With r2SCAN+rVV10, we obtain for Si(111)-F surface with 5.2 nm⁻² of additional adsorbed F on top of one F per top Si atom (surface area of 1.15 nm² per cell) (remark: a rebuilt layer, which a real surface needn't reach; from a provisional projection) a mean F-Si ICOHP (added F bonded to 1 Si) of -8.38 eV and a mean F-Si bond order ICOBI (added F bonded to 1 Si) of 0.66.
Calculations on a rearranged form of α-cristobalite SiO2(101) with NH2, after replacing 4.9 NH2 per nm² by F (1.63 nm² cell) with r2SCAN+rVV10 (remark: a rebuilt layer, which a real surface needn't reach; from a provisional projection; the surface is metastable, as it has a lower form) yield a mean F-Si ICOHP (added F bonded to 1 Si) of -9.20 eV and a mean F-Si bond order ICOBI (added F bonded to 1 Si) of 0.69.